Calculated properties

Formula; Symmetry; Case; Method; WF [eV]
ZrWMo (110) surface; Imma; half a plane of WMo termination above Zr; r2SCAN meta-GGA; 3.8
NiAs-type IrSn (0001) surface; -; Ir termination above Sn; r2SCAN meta-GGA; 3.9